First-principles data

Within r2SCAN, the (31-1) surface of calcium zirconium titanium nitride (Ca2ZrTiN4) (P2/m) (outermost layer Ca2ZrTiN4, subsurface Ca2ZrTiN4) is found to have a tensile surface stress averaged over directions of 0.1 N/m.